Simulation summary

Q: What does DFT-r2SCAN give for HfPdSr2O6 in #225?
A: The electron density of states mass is 4.3 m_e, the effective density of conduction states at 300 K is 2.3e+20 per cm³, the distance to the next conduction band is 0.00 eV, the hole mass is 2.6 m_e, the hole density of states mass is 12 m_e and the effective density of valence states at 300 K is 1e+21 per cm³.